DFT results

## Ga4Mg2La (Immm, no. 71), (013) face
r²SCAN results
E_vac − EF: 3.72 eV

## Pd3Ca2 (R-3m, no. 166), (0001) face
r²SCAN+rVV10 results
E_vac − EF: 2.31 eV

## IrMn3 (P63/mmc, no. 194), (20-21) face
r²SCAN results
E_vac − EF: 4.27 eV

## PdLaSb (P63/mmc, no. 194), (10-12) face
r²SCAN+rVV10 results
E_vac − EF: 3.29 eV

## NiAs-type VP, (10-12) face
r²SCAN results
E_vac − EF: 4.54 eV

## CuHf4Si4 (C2/m, no. 12), (20-1) face
r²SCAN results
E_vac − EF: 4.49 eV

## Sr2CuSi3 (Fmmm), (010) surface
r²SCAN results
E_vac − EF: 2.26 eV

## Pd2BaLi4 (I4/mmm, no. 139), (100) face
r²SCAN results
E_vac − EF: 2.78 eV

## ZnPd2 (Pnma, no. 62), (013) face
r²SCAN results
E_vac − EF: 4.73 eV

## alpha-MnAs (P63/mmc), (10-12) surface
r²SCAN results
E_vac − EF: 4.45 eV

## Y3GeSe2 (Immm, no. 71), (001) face
r²SCAN results
E_vac − EF: 2.52 eV

## AlCo6Fe5 (Immm, no. 71), (123) face
r²SCAN results
E_vac − EF: 4.87 eV